At the RPBE level, O on an interstitial site of the Al-terminated θ-CuAl2(001) / Ta-terminated WC-type TaN(0001) coincidence interface (one solute atom per 1.08 nm², matched at 3:15 surface cells, rotated by 15°, TaN strained by 0.1% and -3.7%) (remark: not checked against measurements; an idealized interface, with no sites tried inside the TaN) shows an E_seg,min (bulk interstitial reference in CuAl2, negative = bound) of -0.76 eV.